Simulation summary

Q: What does r2SCANh give for MgMn2SnO6 in R3?
A: The band gap by r2SCANh is 1.32 eV and the excess of the least direct gap over the band gap by r2SCANh is 0.11 eV.

Q: What does r2SCANh give for Cu₃SiO₄ in I4̄2m, no. 121?
A: The band gap by r2SCANh is 0.76 eV and the excess of the least direct gap over the band gap by r2SCANh is 0.07 eV.

Task: estimate the r2SCANh result for ZnMnFe4O8 in F-43m.
Answer: band gap by r2SCANh 1.51 eV and excess of the least direct gap over the band gap by r2SCANh 0.00 eV

Q: What does r2SCANh give for Mg4VO5 in C2/m?
A: The band gap by r2SCANh is 3.20 eV and the excess of the least direct gap over the band gap by r2SCANh is 0.09 eV.